According to HSE, Cr$_3$Cu$_2$SbSe$_8$ (R-3m, no. 166) has a maximum atom-resolved spin moment of 3.031 μB.

At the r²SCAN level, phosphorus replacing tellurium (next to 6 Ca) in strontium calcium telluride (SrCa$_2$Te$_3$) (P-3m1, no. 164) (16.7% P-doped) (remark: doubtful: differences from other cells or methods may come from unequal k-meshes, smearings or other settings) shows a maximum atom-resolved spin moment of 0.615 μB.

According to GGA-PBEsol, KReClF5 (I4mm) has a maximum atom-resolved spin moment of 1.476 μB.

According to r²SCAN+rVV10, cadmium iron sulfide (Cd$_{26}$FeS$_{27}$) (Fm-3m, no. 225) (remark: doubtful: the moment doesn't fit the electron count, so bands are partly filled on this k-mesh) has a maximum atom-resolved spin moment of 3.854 μB.

According to HSEsol, a 2D slab of iron nickel telluride (FeNiTe) (P-3m1, no. 164) (N = 2 layers) has a maximum atom-resolved spin moment of 3.182 μB.

At the EV93 level, FeSeO$_4$ (Pmn2$_1$, no. 31) (remark: not the ground state) shows a maximum atom-resolved spin moment of 3.647 μB.

At the HSE12s level, a (10-11) slab of ilmenite-type MnNaCl$_3$ (d$_{slab}$ = 16.2 Å) (remark: doubtful: the result may have an error that comes from the set-up or the analysis) shows a maximum atom-resolved spin moment of 4.663 μB.

According to HSE, a neutral vacancy on the calcium sublattice (site 1 of 2) in calcium chromium nitride (Ca$_3$CrN$_3$) (Cmcm, no. 63) (28-atom host supercell) (remark: doubtful: differences from other cells or methods may come from unequal k-meshes, smearings or other settings) has a maximum atom-resolved spin moment of 0.836 μB.

According to r²SCAN, a (11-20) slab of francium rhodium fluoride (FrRhF$_6$) (R-3, no. 148) (d$_{slab}$ = 12.0 Å) has a maximum atom-resolved spin moment of 1.123 μB.

According to r²SCAN+D3(BJ), a (100) slab of cadmium vanadium oxide (CdVO$_3$) (Pnma, no. 62) (d$_{slab}$ = 7.1 Å) has a maximum atom-resolved spin moment of 0.779 μB.

At the PBEsol+SOC level, potassium nickel chloride (KNiCl$_3$) (C2/m, no. 12) shows a maximum atom-resolved spin moment of 1.382 μB and a highest atom-resolved orbital moment m$_L$ in absolute value of 0.122 μB.

At the HISS level, the (11-20) surface of hexagonal perovskite RbCoCl3 (P63/mmc) (13.8 Å film) shows a maximum atom-resolved spin moment of 2.744 μB.

At the HSE level, a (101) slab of barium gadolinium palladium oxide (BaGd$_2$PdO$_5$) (P4/mbm, no. 127) (d$_{slab}$ = 6.5 Å) shows a maximum atom-resolved spin moment of 6.935 μB.

According to mBEEF, neutral zirconium on the bismuth site (site 2 of 2) in calcium bismuth zirconium oxide (CaBi$_2$ZrO$_6$) (R3, no. 146) (30-atom host supercell) (remark: doubtful: differences from other cells or methods may come from unequal k-meshes, smearings or other settings) has a maximum atom-resolved spin moment of 0.408 μB.

According to HSE, samarium niobium oxide (SmNbO$_4$) (C2/c, no. 15) has a maximum atom-resolved spin moment of 4.886 μB.

At the rVV10 level, a 2D slab of CrSeI (Pmmn, no. 59) (N = 2 layers) shows a maximum atom-resolved spin moment of 2.948 μB.